formula & symmetry & system & functional & remark & result \\
\hline
gaseous GaOCl & - & name: chlorooxogallium & ωB97X-D3(BJ) & - & harmonic frequency 1 of 4 (lowest to highest) 162 cm-1; harmonic frequency 2 of 4 (lowest to highest) 162 cm-1; harmonic frequency 3 of 4 (lowest to highest) 460 cm-1; harmonic frequency 4 of 4 (lowest to highest) 970 cm-1 \\
α-cristobalite SiO2(101) surface with 4.9 single silanol groups per nm² & - & band of the bend of CH bonded to two C and Ru (mixed with the C-C stretch of CH bonded to two C and Ru; wag of CH2 bonded to two C; the 2nd highest in wavenumber of 5 such; one mode per cell) at the reacting site after the step O-H* + Ru(EtCp)(dmpd) → O-Ru(EtCp)* + Hdmpd (dmpd = 2,4-dimethylpentadienyl), 1.6 nm² per periodic cell & rev-vdW-DF2 & such values missed their lab check in r2SCAN+rVV10; the product may have lower forms & vibrational frequency in the harmonic approximation 1296 cm-1 \\
H-passivated Si(001)-2×1 & - & band of the scissor of BH2 bonded to Ge and Si (one mode per cell) at the reacting site after the step BH3(g) + H* → BH2* + H2(g) (at a surface Ge atom next to Si), 2.4 nm² per periodic cell & r2SCAN+rVV10 & the product may have lower forms & vibrational frequency in the harmonic approximation 1084 cm-1; harmonic wavenumber after deuteration (H → D) 827 cm-1 \\
2H-MoS2 & P63/mmc & C on S's site, 2H polytype, at the measured lattice, charge 0, C3v symmetry, local vibrational mode: the 2nd highest of 2 & RPBE & - & vibrational frequency in the harmonic approximation 598 cm-1 \\
wurtzite AlN & - & C(i) center, charge +2, C3v symmetry, local vibrational mode: the only one, mainly a stretch of N-C & PBEsol at r2SCAN's lattice & - & vibrational frequency in the harmonic approximation 1954 cm-1 \\
hydroxylated alpha-Al2O3 (0001) carrying 15.3 × 10¹⁴ bridging OH/cm² & - & band of the bend of OH bonded to two Al (the lower in wavenumber of 2 such; 5 modes per cell), 1.4 nm² per periodic cell & GGA-PBEsol & such values missed their lab check in r2SCAN+rVV10 & intensity-weighted harmonic frequency ΣI_iω_i/ΣI_i 699 cm-1 \\
monoclinic HfO2 & P21/c & N on O's site next to N on O's site, charge +4, at a 3-fold site of O, C1 symmetry, local vibrational mode: the only one, mainly a stretch of N-N & r²SCAN & its lab check passed, but had no case like this & vibrational frequency in the harmonic approximation 2235 cm-1; ω_harm (¹⁴N → ¹⁵N at both defect N sites) 2159 cm-1 \\
otherwise hydrogen-covered (11-20) face of 4H-SiC & - & gain peak (mostly the Si-H stretch of SiH bonded to three C; the higher in wavenumber of 2 such) in the infrared difference spectrum (after less before, reacting groups only, field normal to the surface, 20 cm-1 line width) of the step SiH4(g) → SiH3* + H* (at two bonded surface atoms (bare Si and bare C)), 1.1 nm² per periodic cell & r2SCAN+rVV10 & the product may have lower forms & vibrational frequency in the harmonic approximation 2226 cm-1 \\
beta-N4Si3 & - & C(N)-C(Si), charge -3, C1 symmetry, local vibrational mode: the 2nd highest of 2 found about its light atoms, in a phonon gap & PBEsol at r2SCAN's lattice & its lab check passed, but had no case like this; further local modes may be missing; may lie within the host's longitudinal optical band & vibrational frequency in the harmonic approximation 756 cm-1 \\
gaseous BBr2⁺ & - & singlet, cation of: boron dibromide & ωB97X-D3(BJ) & - & harmonic frequency 1 of 4 (lowest to highest) 283 cm-1; harmonic frequency 2 of 4 (lowest to highest) 285 cm-1; harmonic frequency 3 of 4 (lowest to highest) 340 cm-1; harmonic frequency 4 of 4 (lowest to highest) 1290 cm-1 \\
gaseous TeBr2⁻ & - & doublet, anion of: tellurium dibromide & ωB97X-D3(BJ) & - & harmonic frequency 1 of 3 (lowest to highest) 27 cm-1; harmonic frequency 2 of 3 (lowest to highest) 167 cm-1; harmonic frequency 3 of 3 (lowest to highest) 170 cm-1 \\
c-In2O3 & - & C(O)-H(i), charge +1, C1 symmetry, local vibrational mode: the 2nd highest of 6, a bend or wag of H across its bond to C & HSE06 at r2SCAN's lattice & - & vibrational frequency in the harmonic approximation 1254 cm-1 \\